Calculated properties

[MACE-MPA-0 (machine-learned potential)] TaCoPtAl [F4̄3m]: enthalpy of formation = -0.49 eV atom⁻¹
[SevenNet-l3i5 (machine-learned potential)] Bi6TeO12 [R-3]: enthalpy of formation = -1.21 eV atom⁻¹